Relaxed structures from a DFT study of interstitial H at the Ga core of the 90° Shockley partial in GaSb (F-43m)

They can include metastable forms and reference structures, such as a clean host or a free molecule. Learned potentials proposed many of the starting structures, and made any amorphous part.

The defect in the dipole's cell (Ga288HSb288, charge +1), relaxed in r2SCAN:
577
Lattice="21.2393 -21.3152 0.0118 23.7565 21.3152 -0.032 0 0 17.3492" pbc="T T T"
Sb 22.117 -18.207 0.014
Ga 24.591 -17.307 0.011
Sb 24.486 -14.651 0.008
Sb 16.974 -14.638 0.012
Ga 19.483 -13.75 0.014
Ga 26.952 -13.718 0.001
Sb 11.881 -11.098 0.023
Sb 19.444 -11.087 0.01
Sb 26.92 -11.077 -0.001
Ga 21.954 -10.206 0.006
Sb 29.427 -7.566 -0.006
Sb 21.985 -7.546 0.007
Ga 24.493 -6.656 0.002
Ga 31.918 -6.703 0.015
Ga 9.301 -6.628 0.017
Ga 16.983 -6.649 0.003
Sb 31.966 -4.053 0.015
Sb 9.206 -3.962 0.017
Sb 17.106 -3.986 -0.003
Sb 24.612 -3.995 0.001
Ga 4.144 -3.102 0.019
Ga 19.66 -3.107 0.002
Ga 27.123 -3.097 -0.007
Sb 20.016 -0.459 -0.002
Ga 1.224 0.45 0.036
Sb 22.859 3.107 -0.005
Sb 38.35 3.062 0.006
Ga 25.384 4.014 -0.005
Ga 40.846 4.018 -0.009
Ga 18.028 4.077 -0.008
Sb 33.098 6.603 0.024
Sb 18.076 6.704 -0.001
Sb 25.502 6.67 -0.003
Ga 28.024 7.549 0.002
Ga 35.628 7.521 -0.004
Ga 20.561 7.574 -0.006
Sb 20.578 10.218 0
Sb 28.063 10.212 -0.001
Ga 15.61 11.048 0.023
Ga 23.064 11.112 -0.008
Ga 30.58 11.095 0.013
Sb 23.023 13.766 -0.01
Sb 30.553 13.766 -0.003
Ga 18.054 14.574 -0.015
Ga 25.514 14.657 -0.011
Sb 25.407 17.314 -0.018
Ga 20.401 18.182 -0.016
Sb 3.768 -0.447 0.099
Ga 8.572 0.451 0.068
Ga 33.075 3.91 0.07
Sb 15.583 13.683 0.066
Ga 34.466 -3.263 0.188
Ga 15.07 0.703 0.25
Sb 34.985 -0.683 0.695
Ga 12.707 0.845 0.933
Sb 37.622 -0.658 1.919
Sb 13.221 -3.857 2.011
Sb 11.878 3.155 2.031
Sb 30.627 -11.1 2.142
Ga 13.166 -6.558 2.102
Ga 15.854 -3.058 2.146
Sb 31.104 -0.499 2.121
Sb 23.734 -0.444 2.148
Ga 26.285 0.462 2.091
Ga 42.509 0.472 2.14
Ga 7.024 4.059 2.12
Ga 14.29 4.156 2.116
Ga 9.414 7.588 2.091
Ga 24.118 18.195 2.149
Sb 18.387 -18.192 2.18
Ga 20.876 -17.292 2.183
Sb 20.752 -14.64 2.178
Sb 28.187 -14.62 2.153
Ga 15.657 -13.798 2.181
Ga 23.244 -13.755 2.174
Sb 15.652 -11.109 2.174
Sb 23.201 -11.1 2.171
Ga 33.126 -10.287 2.157
Ga 10.622 -10.171 2.196
Ga 18.176 -10.211 2.181
Ga 25.69 -10.203 2.171
Sb 33.113 -7.662 2.164
Sb 25.715 -7.552 2.169
Sb 10.629 -7.471 2.183
Sb 18.213 -7.537 2.187
Ga 20.742 -6.66 2.178
Ga 28.209 -6.675 2.16
Sb 5.451 -3.971 2.198
Sb 20.869 -3.996 2.183
Sb 28.303 -4.019 2.162
Ga 38.003 -3.272 2.168
Ga 30.797 -3.156 2.186
Ga 23.396 -3.093 2.167
Ga 7.958 -3.028 2.227
Sb 16.399 -0.434 2.216
Ga 18.904 0.457 2.193
Sb 4.592 3.101 2.169
Sb 19.154 3.11 2.169
Sb 26.64 3.107 2.151
Ga 36.934 3.858 2.168
Ga 21.654 4.006 2.168
Ga 29.21 3.968 2.16
Sb 29.296 6.642 2.162
Sb 36.885 6.567 2.157
Sb 21.766 6.66 2.165
Sb 14.355 6.764 2.163
Ga 31.841 7.502 2.206
Ga 16.852 7.565 2.171
Ga 24.264 7.564 2.166
Sb 16.855 10.195 2.187
Sb 24.304 10.223 2.165
Sb 31.867 10.198 2.18
Ga 19.332 11.089 2.169
Ga 26.809 11.115 2.165
Sb 19.29 13.734 2.169
Sb 26.785 13.778 2.161
Ga 21.763 14.636 2.161
Ga 29.293 14.679 2.168
Sb 21.651 17.288 2.151
Sb 23.771 20.852 2.159
Ga 35.587 -6.816 2.275
Ga 5.077 0.458 2.251
Sb 34.288 3.008 2.292
Sb 35.56 -4.186 2.376
Sb 7.674 -0.364 2.406
H 12.311 -0.116 2.587
Ga 33.549 0.443 2.612
Sb 41.225 -0.465 4.245
Ga 29.874 0.448 4.241
Ga 38.65 0.451 4.201
Sb 10.659 6.736 4.243
Sb 22.126 -18.203 4.35
Sb 16.97 -14.653 4.344
Sb 24.48 -14.655 4.343
Ga 19.481 -13.762 4.344
Ga 26.956 -13.765 4.336
Sb 19.447 -11.101 4.342
Sb 26.906 -11.121 4.334
Ga 29.388 -10.254 4.317
Ga 14.393 -10.166 4.331
Ga 21.956 -10.216 4.339
Sb 21.99 -7.557 4.338
Sb 29.381 -7.622 4.328
Sb 14.41 -7.47 4.308
Ga 31.88 -6.85 4.332
Ga 24.492 -6.658 4.335
Sb 31.881 -4.234 4.329
Sb 24.611 -4.002 4.33
Ga 12.045 -3.129 4.276
Ga 19.628 -3.085 4.347
Ga 27.115 -3.108 4.326
Sb 12.781 -0.532 4.257
Sb 27.386 -0.454 4.301
Ga 1.244 0.46 4.328
Sb 15.442 3.149 4.278
Sb 22.873 3.107 4.332
Sb 38.318 3.095 4.32
Sb 8.195 3.224 4.325
Ga 17.943 4 4.334
Ga 25.4 4.008 4.322
Ga 40.842 4.003 4.308
Ga 10.656 4.109 4.252
Sb 18.041 6.65 4.34
Sb 25.516 6.671 4.327
Ga 20.531 7.539 4.333
Ga 35.629 7.503 4.337
Ga 13.131 7.602 4.332
Ga 28.039 7.559 4.326
Sb 13.119 10.223 4.338
Sb 20.562 10.189 4.333
Sb 28.085 10.232 4.328
Ga 23.048 11.095 4.334
Ga 30.607 11.134 4.339
Sb 23.01 13.75 4.33
Sb 30.61 13.822 4.332
Ga 18.053 14.596 4.347
Ga 25.5 14.642 4.327
Sb 25.383 17.297 4.319
Ga 20.408 18.199 4.314
Ga 24.601 -17.303 4.351
Sb 11.881 -11.111 4.357
Ga 16.957 -6.614 4.352
Ga 9.376 -6.528 4.365
Sb 39.216 -4.073 4.362
Sb 17.051 -3.938 4.363
Sb 9.376 -3.818 4.373
Ga 4.11 -3.117 4.353
Sb 3.753 -0.459 4.352
Sb 19.989 -0.438 4.413
Ga 15.267 0.495 4.391
Ga 22.543 0.458 4.352
Sb 30.436 3.063 4.357
Sb 33.092 6.591 4.407
Ga 15.62 11.033 4.365
Sb 15.603 13.659 4.406
Ga 34.29 -3.29 4.542
Ga 33.057 3.896 4.467
Ga 8.777 0.659 4.676
Sb 33.802 -0.696 5.067
Ga 11.014 0.675 5.779
Sb 31.151 -0.672 6.26
Sb 37.665 -0.505 6.434
Ga 42.488 0.456 6.419
Sb 11.823 3.152 6.389
Ga 9.427 7.572 6.437
Sb 18.359 -18.205 6.514
Ga 20.856 -17.307 6.517
Sb 20.738 -14.651 6.517
Sb 28.187 -14.612 6.519
Ga 23.234 -13.767 6.514
Ga 15.705 -13.746 6.511
Sb 15.675 -11.075 6.497
Sb 23.189 -11.112 6.512
Sb 30.631 -11.106 6.483
Ga 33.116 -10.252 6.519
Ga 10.621 -10.181 6.527
Ga 18.196 -10.199 6.508
Ga 25.678 -10.22 6.501
Sb 25.697 -7.571 6.505
Sb 33.108 -7.626 6.528
Sb 10.629 -7.486 6.531
Sb 18.231 -7.535 6.503
Ga 20.756 -6.659 6.505
Ga 28.19 -6.712 6.499
Ga 13.172 -6.6 6.514
Sb 28.254 -4.069 6.502
Sb 5.418 -4.008 6.514
Sb 20.881 -4.001 6.5
Sb 13.229 -3.913 6.528
Ga 30.743 -3.273 6.478
Ga 37.961 -3.17 6.51
Ga 7.907 -3.054 6.527
Ga 23.408 -3.099 6.5
Sb 23.753 -0.452 6.509
Ga 26.262 0.478 6.49
Sb 4.59 3.115 6.511
Sb 19.133 3.097 6.507
Sb 26.62 3.121 6.502
Ga 14.309 4.019 6.478
Ga 21.645 3.992 6.497
Ga 29.17 4.005 6.496
Ga 37.04 3.987 6.527
Ga 7.034 4.069 6.525
Sb 14.33 6.664 6.485
Sb 21.76 6.652 6.501
Sb 29.28 6.667 6.505
Sb 36.951 6.655 6.504
Ga 16.819 7.53 6.511
Ga 24.263 7.548 6.496
Ga 31.817 7.539 6.543
Sb 16.843 10.17 6.532
Sb 24.3 10.207 6.499
Sb 31.857 10.219 6.518
Ga 19.326 11.06 6.502
Ga 26.805 11.095 6.498
Sb 19.298 13.704 6.5
Sb 26.772 13.756 6.494
Ga 21.762 14.643 6.496
Ga 29.276 14.648 6.496
Sb 21.654 17.301 6.488
Ga 24.125 18.206 6.488
Sb 23.796 20.868 6.462
Ga 35.595 -6.803 6.58
Sb 35.566 -4.174 6.648
Ga 15.819 -3.016 6.556
Sb 7.332 -0.435 6.608
Ga 4.849 0.454 6.557
Ga 18.703 0.456 6.583
Sb 34.521 3.061 6.636
Sb 16.099 -0.352 6.745
Ga 35.238 0.489 6.946
Sb 11.042 -0.428 8.25
Ga 30.139 0.45 8.542
Ga 11.7 -3.024 8.572
Sb 27.554 -0.458 8.592
Sb 41.384 -0.467 8.626
Ga 38.902 0.435 8.553
Sb 30.474 3.091 8.635
Ga 10.679 4.098 8.571
Sb 10.646 6.72 8.608
Ga 13.13 7.562 8.65
Sb 22.116 -18.206 8.687
Ga 24.59 -17.306 8.687
Sb 24.486 -14.651 8.682
Sb 16.974 -14.638 8.686
Ga 19.483 -13.75 8.688
Ga 26.952 -13.717 8.675
Sb 11.881 -11.103 8.7
Sb 19.444 -11.087 8.684
Sb 26.919 -11.076 8.672
Ga 14.408 -10.211 8.676
Ga 21.954 -10.206 8.68
Ga 29.411 -10.211 8.652
Sb 29.427 -7.566 8.668
Sb 14.452 -7.536 8.657
Sb 21.985 -7.546 8.68
Ga 16.986 -6.652 8.676
Ga 24.493 -6.656 8.676
Ga 31.917 -6.703 8.69
Ga 9.298 -6.633 8.699
Sb 31.966 -4.052 8.689
Sb 39.206 -4.101 8.654
Sb 9.202 -3.968 8.704
Sb 17.109 -3.989 8.673
Sb 24.612 -3.995 8.675
Ga 4.139 -3.104 8.697
Ga 19.661 -3.109 8.675
Ga 27.123 -3.098 8.667
Sb 20.023 -0.463 8.677
Ga 1.221 0.451 8.707
Ga 22.535 0.46 8.656
Sb 8.264 3.112 8.662
Sb 22.859 3.106 8.67
Sb 38.35 3.062 8.68
Sb 15.527 3.237 8.676
Ga 33.075 3.908 8.745
Ga 25.384 4.013 8.67
Ga 40.846 4.017 8.665
Ga 18.004 4.062 8.675
Sb 33.098 6.601 8.699
Sb 18.069 6.692 8.678
Sb 25.501 6.668 8.672
Ga 28.023 7.547 8.677
Ga 35.628 7.518 8.671
Ga 20.554 7.568 8.671
Sb 13.124 10.187 8.656
Sb 20.575 10.213 8.676
Sb 28.061 10.21 8.674
Ga 15.609 11.049 8.699
Ga 23.061 11.109 8.667
Ga 30.578 11.092 8.689
Sb 15.583 13.684 8.741
Sb 23.021 13.764 8.665
Sb 30.55 13.762 8.674
Ga 18.054 14.574 8.659
Ga 25.512 14.655 8.664
Sb 25.403 17.312 8.658
Ga 20.401 18.183 8.659
Sb 3.763 -0.449 8.77
Ga 8.569 0.435 8.761
Ga 34.466 -3.262 8.863
Ga 14.946 0.682 9.007
Sb 34.985 -0.683 9.37
Ga 12.661 0.666 10.012
Sb 37.623 -0.657 10.593
Sb 13.23 -3.868 10.688
Sb 11.88 3.154 10.7
Sb 28.185 -14.617 10.826
Ga 23.243 -13.754 10.848
Sb 23.2 -11.099 10.845
Sb 30.625 -11.097 10.818
Ga 33.124 -10.284 10.832
Ga 25.689 -10.202 10.845
Sb 33.113 -7.66 10.839
Sb 25.714 -7.551 10.843
Ga 28.209 -6.675 10.835
Ga 13.172 -6.558 10.776
Sb 28.303 -4.019 10.836
Ga 38.003 -3.271 10.843
Ga 23.397 -3.094 10.841
Ga 15.858 -3.045 10.817
Sb 31.103 -0.499 10.795
Sb 23.739 -0.445 10.821
Ga 26.288 0.461 10.764
Ga 42.509 0.472 10.814
Sb 4.588 3.103 10.845
Sb 19.156 3.105 10.844
Sb 26.641 3.107 10.825
Ga 36.934 3.857 10.843
Ga 21.652 4.005 10.842
Ga 29.211 3.968 10.834
Ga 7.021 4.062 10.794
Ga 14.288 4.154 10.803
Sb 29.297 6.642 10.837
Sb 36.885 6.566 10.833
Sb 21.766 6.659 10.84
Sb 14.354 6.762 10.841
Ga 9.412 7.593 10.771
Ga 16.849 7.565 10.847
Ga 24.264 7.564 10.84
Sb 24.304 10.222 10.84
Ga 19.331 11.089 10.844
Ga 26.808 11.115 10.84
Sb 19.29 13.734 10.844
Sb 26.784 13.777 10.837
Ga 21.763 14.636 10.835
Ga 29.29 14.679 10.845
Sb 21.65 17.288 10.825
Ga 24.117 18.195 10.824
Sb 23.77 20.853 10.833
Sb 18.386 -18.192 10.854
Ga 20.875 -17.292 10.857
Sb 20.751 -14.64 10.852
Ga 15.658 -13.802 10.858
Sb 15.654 -11.114 10.854
Ga 10.622 -10.168 10.871
Ga 18.177 -10.212 10.856
Sb 10.633 -7.47 10.86
Sb 18.215 -7.538 10.862
Ga 20.743 -6.661 10.852
Sb 5.447 -3.972 10.873
Sb 20.87 -3.997 10.857
Ga 30.797 -3.156 10.861
Ga 7.952 -3.026 10.913
Sb 16.418 -0.43 10.9
Ga 5.059 0.459 10.925
Ga 18.91 0.451 10.87
Ga 31.841 7.503 10.881
Sb 16.855 10.196 10.862
Sb 31.868 10.198 10.855
Ga 35.587 -6.815 10.95
Sb 34.288 3.008 10.967
Sb 35.56 -4.185 11.051
Sb 7.643 -0.365 11.086
Ga 33.549 0.443 11.286
Sb 12.68 -0.385 12.532
Ga 12.074 -2.976 12.905
Sb 41.226 -0.464 12.92
Ga 29.873 0.448 12.916
Ga 38.651 0.451 12.876
Sb 15.444 3.108 12.942
Ga 10.67 4.111 12.895
Sb 10.657 6.738 12.922
Sb 22.125 -18.202 13.025
Ga 24.598 -17.301 13.026
Sb 16.971 -14.653 13.021
Sb 24.478 -14.653 13.018
Ga 19.482 -13.761 13.019
Ga 26.955 -13.763 13.01
Sb 11.882 -11.11 13.032
Sb 19.447 -11.1 13.018
Sb 26.905 -11.119 13.009
Ga 29.387 -10.253 12.994
Ga 14.394 -10.163 13.008
Ga 21.956 -10.216 13.015
Sb 21.99 -7.557 13.014
Sb 29.381 -7.621 13.004
Sb 14.412 -7.468 12.983
Ga 31.88 -6.849 13.007
Ga 24.492 -6.658 13.01
Ga 16.959 -6.613 13.026
Ga 9.385 -6.501 13.035
Sb 31.88 -4.233 13.004
Sb 39.216 -4.072 13.037
Sb 24.61 -4.002 13.006
Sb 17.053 -3.94 13.032
Sb 9.41 -3.788 13.038
Ga 4.107 -3.117 13.028
Ga 19.628 -3.087 13.021
Ga 27.115 -3.108 13.001
Sb 3.743 -0.459 13.028
Sb 27.385 -0.454 12.977
Ga 15.16 0.442 13.04
Ga 1.238 0.46 13.004
Ga 22.556 0.457 13.026
Sb 22.877 3.107 13.004
Sb 30.436 3.063 13.032
Sb 38.319 3.095 12.996
Sb 8.2 3.239 12.995
Ga 17.931 3.991 13.003
Ga 25.402 4.009 12.996
Ga 40.842 4.003 12.984
Sb 18.039 6.643 13.012
Sb 25.519 6.673 13.001
Ga 20.528 7.536 13.006
Ga 35.629 7.504 13.012
Ga 13.127 7.606 13.005
Ga 28.041 7.563 13.001
Sb 13.118 10.227 13.013
Sb 20.561 10.186 13.007
Sb 28.089 10.236 13.002
Ga 15.62 11.035 13.039
Ga 23.047 11.094 13.008
Ga 30.611 11.143 13.013
Sb 23.009 13.749 13.005
Sb 30.619 13.832 13.005
Ga 18.053 14.597 13.021
Ga 25.499 14.641 13.002
Sb 25.381 17.296 12.995
Ga 20.408 18.2 12.989
Sb 20.01 -0.442 13.081
Ga 33.057 3.896 13.142
Sb 33.092 6.592 13.082
Sb 15.603 13.66 13.081
Ga 34.29 -3.29 13.217
Ga 8.754 0.669 13.34
Sb 33.801 -0.696 13.742
Ga 11.046 0.657 14.301
Sb 31.151 -0.671 14.936
Sb 11.819 3.131 15.041
Sb 37.665 -0.505 15.109
Ga 42.488 0.456 15.096
Ga 14.302 4.014 15.119
Ga 9.426 7.573 15.111
Sb 23.796 20.868 15.14
Sb 18.359 -18.205 15.19
Ga 20.856 -17.307 15.192
Sb 20.739 -14.651 15.193
Sb 28.186 -14.608 15.194
Ga 23.234 -13.767 15.19
Ga 15.704 -13.743 15.188
Sb 15.674 -11.072 15.174
Sb 23.189 -11.111 15.187
Sb 30.631 -11.105 15.159
Ga 10.623 -10.172 15.199
Ga 18.196 -10.197 15.185
Ga 25.678 -10.22 15.177
Ga 33.116 -10.25 15.193
Sb 25.697 -7.571 15.18
Sb 33.108 -7.625 15.203
Sb 10.634 -7.474 15.199
Sb 18.23 -7.534 15.179
Ga 20.755 -6.658 15.181
Ga 28.19 -6.712 15.175
Ga 13.169 -6.558 15.171
Sb 28.253 -4.069 15.177
Sb 5.424 -4.004 15.186
Sb 20.88 -4 15.176
Sb 13.223 -3.863 15.159
Ga 30.743 -3.272 15.153
Ga 37.961 -3.17 15.185
Ga 23.408 -3.099 15.177
Ga 7.916 -3.047 15.181
Ga 15.819 -3.019 15.225
Sb 23.755 -0.451 15.189
Ga 4.842 0.456 15.229
Ga 18.716 0.457 15.237
Ga 26.263 0.479 15.168
Sb 4.59 3.116 15.184
Sb 19.139 3.098 15.172
Sb 26.62 3.122 15.177
Ga 21.649 3.994 15.168
Ga 29.171 4.006 15.171
Ga 37.041 3.988 15.202
Ga 7.033 4.074 15.192
Sb 14.33 6.661 15.152
Sb 21.763 6.653 15.173
Sb 29.282 6.67 15.18
Sb 36.951 6.656 15.178
Ga 16.818 7.529 15.179
Ga 24.265 7.55 15.17
Ga 31.819 7.543 15.217
Sb 16.843 10.169 15.205
Sb 24.302 10.209 15.173
Sb 31.86 10.225 15.191
Ga 19.326 11.06 15.176
Ga 26.807 11.097 15.172
Sb 19.298 13.704 15.174
Sb 26.774 13.759 15.168
Ga 21.761 14.643 15.171
Ga 29.278 14.652 15.166
Sb 21.654 17.301 15.163
Ga 24.125 18.206 15.163
Ga 35.595 -6.803 15.254
Sb 35.566 -4.173 15.323
Sb 7.323 -0.43 15.277
Sb 34.521 3.061 15.311
Sb 16.124 -0.36 15.356
Ga 35.238 0.489 15.621
Sb 11.008 -0.447 16.787
Ga 11.707 -3.021 17.225
Ga 38.901 0.435 17.229
Ga 30.14 0.451 17.218
Ga 10.688 4.09 17.229
Ga 14.404 -10.195 17.348
Ga 29.411 -10.211 17.327
Sb 14.443 -7.514 17.32
Sb 39.206 -4.102 17.329
Sb 27.554 -0.457 17.269
Sb 41.383 -0.468 17.302
Ga 22.531 0.461 17.333
Sb 8.266 3.121 17.331
Sb 30.474 3.092 17.31
Sb 15.544 3.276 17.33
Sb 10.651 6.715 17.278
Ga 13.134 7.562 17.317
Sb 13.125 10.186 17.329
